Crystal  Symmetry  System  Theory  Remark  E$_{vac}$ − E$_{CBM}$ [eV]
Pb4CdS5  I4/m  (001) surface, 5.9 Å film  r2SCAN  -  2.68
Pb$_{4}$GeSe$_{5}$ (110)  No. 79  13.4 Å thick film  SOGGA  -  3.47
Hf$_{3}$S$_{5}$Te  No. 157  two-dimensional (2D) nanosheet, 2 ML  r2SCAN+D3(BJ)  doubtful  4.94
Sr$_{2}$AsCl (11$\bar{2}$0)  No. 166  4.5 Å thick film  HSE06  -  2.16
MoGe$_{2}$O$_{6}$ (001)  No. 15  10.6 Å thick film  PBEsol  -  4.96
GeSi$_{3}$ (001)  No. 59  hydrogen-terminated film, 5.5 Å thick  PBEsol  -  3.35
MoSeTe  -  phosphorus on the tellurium site (PTe) in a sheet, 1 out of 12  r2SCAN  doubtful  4.85
Zr$_{2}$Sn$_{3}$S$_{5}$Se$_{5}$  No. 8  two-dimensional (2D) nanosheet, thickness 1 layer  r2SCAN  -  5.85
S1 Se1 Te1 Zn3(100)  No. 44  8.1 Å thick  rSCAN  -  3.62
RaSb$_{2}$O$_{6}$ (11$\bar{2}$0)  No. 162  8.0 Å thick film  r2SCAN+D4  -  4.39
BaGeAs2  I-42d  (110) surface, 13.2 Å film  r2SCAN+D3(BJ)-ATM  -  3.11
Sr$_{2}$ScBiO$_{6}$ (11$\bar{2}$0)  No. 148  11.6 Å thick film  r2SCAN  -  4.55
AgBiF$_{4}$ (110)  No. 109  10.8 Å thick film  HLE17  -  4.46
Ca$_{2}$LuSbO$_{6}$ (11$\bar{2}$0)  No. 148  11.4 Å thick film  optPBE-vdW  -  3.53
zinc diarsenide (001)  No. 14  7.8 Å thick film  PBEsol  -  4.03
CdAlCl$_{4}$  No. 2  two-dimensional (2D) nanosheet, thickness 1 layer  LDA  -  3.77